wurtzite GaN (P63mc), Ru on Ga's site, charge +2, spin 1/2, about Cs symmetry, nucleus: Ga with 4 N at 1.92 to 2.05 Å, 3.24 Å from the atom with the most spin, mean of 2 alike
functional: PBEsol on HSE06 geometries
remark: the isotropic part lacks core polarization
isotropic ⁶⁹Ga hyperfine coupling a: 40.3 MHz
axial ⁶⁹Ga hyperfine coupling b (A∥ = a + 2b): 7.20 MHz

Cu(CH3C(O)CHC(CH2)O) adsorbed on Al/Cu-terminated η2-CuAl(001) (axes b < c < a)
functional: optB88-vdW//rev-vdW-DF2
remark: the same calculation in rev-vdW-DF2 missed its lab check
formation energy (against Cu(s), CH4(g), H2O(g) and H2(g)): 3.02 eV

5-fold site on the GaF₃(011̄2) surface, reaction Ga* + 3 F* + Htfac(g) → Ga vacancy + GaF2(tfac)(g) + HF(g) (tfac = trifluoroacetylacetonate) at a top Ga atom (originally bonded to 5 F), 2.01 nm² cell
functional: HSE06-D3(BJ)//r²SCAN+rVV10
remark: r2SCAN+rVV10 missed its lab check on which materials etch
overall reaction energy per atom removed: 3.32 eV

bare NiSi(010), in the setting Pnma, whose b is the shortest axis, surface Si atom (bonded to 4 Ni and Si, and to Ti and I of the adsorbate; level with the adsorbate-free surface's top heavy atom) beside intact adsorbed TiI4, coverage 0.89 per nm²
functional: RPBE ΔSCF on r²SCAN+rVV10 geometries
remark: its lab check passed, but had no case like this; the thin slab distorts; the surface is metastable, as it has a lower form; partly dissociated, with a bond stretched by over 18%; at best metastable, as a reacted form is lower
core-level Si 2p3/2 binding energy (from the Fermi level, calibrated to one measured line): 99.57 eV
core-level Si 2p3/2 binding-energy shift (relative to the substrate's own line): -0.10 eV